We ran HSE06 hybrid DFT on the (110) surface of SrLa4 (I4/mmm) (7.8 Å film) and found that its computed energy gap is 0.0 eV.

When BrNdS (P2₁/c) is calculated with r2SCAN meta-GGA, the net magnetic moment μ is 1.0 Bohr magnetons per atom.

When Ba₃GeO₉Si₂ (R3̄m) is calculated with SevenNet-0 (machine-learned potential) (remark: doubtful: the cell and its end members may not have kept one structure), the energy relative to the composition-weighted average of BaSiO₃ and BaGeO₃ in their R3̄m forms is 37.88 meV/atom.

When a neutral vacancy on the silicon sublattice (site 3 of 10) in C₂GeSi₁₃ (Cm) (simulation box of 32 atoms) is calculated with HISS, the mean density of states in a window of roughly ±0.4 eV centred on EF is 0.079 states/eV per atom.